| Crystal | Space group | Theory | Remark | Energy of mixing from CaSn3Se4 and CaSn3S4 in the Pm-3m structure [meV/atom] |
|---|---|---|---|---|
| CaSn3Se3S | Pm-3m | r2SCAN | doubtful: the cell and its end members may not have kept one structure | 15.71 |